Calculated properties

orthorhombic Al3As2P [Imm2, no. 44]
functional: GFN1-xTB (tight binding)
remark: without LO-TO splitting
highest zone-center phonon: 404 cm-1